First-principles data

Within DFT-LDA, Mg₃PAs (space group Pmm2) is found to have a reciprocal of the direction-averaged inverse hole effective mass of 0.559 mₑ, a Voigt–Reuss–Hill shear modulus of 28.98 GPa and an isotropic Young's modulus in the Voigt–Reuss–Hill (VRH) scheme of 73.55 GPa.

AgInSn (space group Amm2) was studied in r²SCAN, where its formation energy per atom equals 0.06 eV/atom.

SrIn₂As₂ (space group P6₃/mmc) (-1.2% uniaxial strain along [11-20]) was studied in GGA-PBEsol (remark: doubtful: the k-points may have missed a band edge, or a crossing of bands), where its computed Eg^dir equals 0.423 eV.

Within GGA-PBE, Co₂NiSi₆ (space group P3̄m1) (-1.5% biaxial strain in the (0001) plane, other dimensions held) is found to have a DOS within ~0.2 eV of EF of 0.210 states/eV per atom.

Within GGA-PBEsol, Ba₂Sc₄ZrTiO₁₂ (space group Pm) is found to have a formation energy per atom of -3.28 eV/atom.

Within GGA-PBEsol, In3AlO6 (space group R3) is found to have a Voigt–Reuss–Hill shear modulus of 77.14 GPa, an isotropic Young's modulus in the Voigt–Reuss–Hill (VRH) scheme of 202.2 GPa, a C11 of 319.5 GPa, a C12 of 155.3 GPa and a C13 of 111.1 GPa.

Within PET-OMat-S (machine-learned potential), Sr₂FeTeO₆ (space group I4/m) is found to have a cell volume per atom of 13.1 Å3/atom.

Experimentally, unstrained SiO2 (quartz, P3121) has a band gap of 9.0 eV (approximate). Within HSE06@PBE, quartz (silica) (space group P3₂21) (+0.75% uniaxial strain along [0001]) is found to have a computed energy gap of 7.66 eV.

Within TPSS, Ga₄PbSi (space group R3m) (+2% uniaxial strain along [0001]) is found to have a DOS within ~0.2 eV of EF of 0.422 states/eV per atom.

Within r²SCAN, AuAg₂Bi₂ (space group Cmce) is found to have a lattice constant a of 10.83 Å, a unit-cell parameter b of 8.748 Å, a lattice constant c of 4.972 Å, a crystallographic density Dx of 11.71 g/cm^3, a mean nearest-neighbour distance of 2.928 Å and a shortest Ag nearest-neighbour distance of 2.863 Å.

VCr3B3C (space group Amm2) (+1.6% biaxial strain in the (001) plane, other dimensions held) was studied in GGA-PBEsol, where its computed energy gap equals 0.00 eV.

Na2Mn2PAs (space group P4mm) (no spin) was studied in GGA-PBEsol, where its DOS within ~0.4 eV of EF equals 0.952 states/eV per atom and its energy difference ΔE with respect to the ferromagnetically initialised state equals 147.8 meV per Mn atom.

BaCaSb4 (space group Pm) was studied in PET-OMAD-S (machine-learned potential), where its lowest optical phonon frequency at Γ (imaginary shown as negative) equals 45.60 1/cm.

VNbO₄ (space group Cmmm) was studied in r²SCAN (remark: doubtful: it includes the strain energy of another functional's geometry), where its energy difference ΔE with respect to the Cm phase equals -9.89 meV per atom.

In the lab, LaTiO3 (orthorhombic, Pnma) shows an ordered moment of 0.46 μB (for Ti). Within GGA-PBEsol, lanthanum titanium trioxide (space group P3m1) is found to have a DOS within ~0.2 eV of EF of 0.512 states/eV per atom, a degree of spin polarisation around EF of 91.16 % and a maximum local spin moment of 0.822 μ_B.

Ta₂AsP (space group Imm2) (+2.25% uniaxial strain along [100], other dimensions held) was studied in GGA-PBE (remark: doubtful), where its DOS within ~0.2 eV of EF equals 0.142 states/eV per atom.